Computed values

With DFT (r2SCAN), we obtain for OsAs2 [I4/mcm] a theoretical electronic band gap of 0.0 eV. Experiment gives OsAs2 (Pnnm) an optical gap of 0.9 eV (298 K, approximate, diffuse reflectance).
Calculations on TlHf2C MAX phase with DFT (r2SCAN) yield a theoretical electronic band gap of 0.0 eV.